Calculated properties

Formula & Space group & Case & Method & Remark & Result \\
\hline
amorphous InGaZnO4 & - & Zn atom (neighbours O at 1.88, 1.92, 1.96 and 2.02 Å; H at 1.98 Å; nearest metal Zn at 3.04 Å; 1.98 Å from the defect) at interstitial H (charge 0; as H on metal; nearest metals Zn at 2.0 Å, Ga at 2.3 Å, Ga at 2.5 Å, Zn at 2.6 Å and Zn at 2.7 Å) & HSE06 on r2SCAN geometries & a learned potential made the glass; the structure isn't a minimum in HSE06; the isotropic part lacks core polarization; this form is never the stable one in HSE06 & ⁶⁷Zn Fermi contact coupling constant -44.7 MHz; principal ⁶⁷Zn hyperfine coupling constant of smallest magnitude -35.5 MHz; ⁶⁷Zn HFC tensor principal value of intermediate magnitude -45.0 MHz; largest-magnitude ⁶⁷Zn A-tensor principal component -53.6 MHz \\
wurtzite aluminium nitride & P63mc & nearest-neighbor N_i–H_i pair, charge +1, spin 1/2, about C1 symmetry, nucleus: N with 1 H at 1.03 Å, 1 N at 1.34 Å and 2 Al at 1.90 to 1.93 Å, part of the defect, 1.34 Å from the atom with the most spin & DD-PBE0 on HSE06 geometries & - & isotropic part of the nitrogen-14 hyperfine tensor 2.25 MHz; ¹⁴N anisotropic hyperfine constant b (A∥ = a + 2b) 11.6 MHz; e²Qq/h (¹⁴N) 3.44 MHz; site spin magnetisation (Voronoi-cell integration) 0.171 electrons \\